PBEsol gives trigonal ordered Mg0.25Cd0.5Zn0.25O [No. 156] a bulk modulus of 112 GPa.

PBE gives the (0 1 0) face of orthorhombic cobalt nickel silicide (CoNiSi2) [No. 26] (11.7 Å thick) a work function of 4.2 eV.

LDA gives Ga_Si in B20 RuSi (1/16 substitution) (remark: doubtful: it includes the strain energy of another functional's geometry) a substitution energy of 0.8 eV.

rVV10 predicts that the CuPt-ordered In0.5Al0.5P(11-20) surface (8.1 Å thick) has an ionization potential of 5.6 eV.

LDA (VWN) predicts that the hcp Pb(0001) surface (11.7 Å thick) (remark: doubtful: it includes the strain energy of another functional's geometry) has a surface energy of 0.4 J/m2. As measured, Pb (fcc, Fm-3m) has a mean surface energy of 0.61 J/m² (best value, extrapolated to 0 K).

r²SCAN+D3(BJ) gives V_Ta^0 in trigonal Mo1 S3 Ta1 Te1 [No. 156] (24 atoms per supercell, pure elements as reference) a formation energy of 5.8 eV.

MACE-MPA-0 (machine-learned potential) predicts that the (10-10) surface of NiAuSn2 [P-3m1] (10.9 Å film) has a surface energy of 0.7 J/m2.

r2SCAN predicts that S substituting for Sb in Al3As2Sb [I-4m2] (1 in 5) (remark: doubtful: it includes the strain energy of another functional's geometry) has a substitution energy of -0.5 eV.